transition-state theory on rev-vdW-DF2//r2SCAN+rVV10 run on aminated m-HfO₂(001) with 3.8 bridging NH₂/nm² and 3.8 bridging OH/nm², reaction [C6H6N]* + MoO2Cl2 → Cl* + [C6H6N]MoO2Cl at a full inhibitor layer of aniline (bound by aniline + NH2* → C6H6N* + NH3; 3.8 per nm²), at a gas pressure of 10 Pa, in a 1.06 nm² simulation cell (remark: not checked against measurements; an unconfirmed saddle; the slab has a lower form; with estimated vibrations) finished: Arrhenius activation energy of the reaction from the adsorbed state (400 °C) = 1.15 eV, log10 of the rate constant of the reaction from the adsorbed state in s⁻¹ (400 °C) = 3.2, log10 of the reverse rate constant in s⁻¹ (400 °C) = 7.2, log10 of the reaction probability per collision (400 °C) = -11.2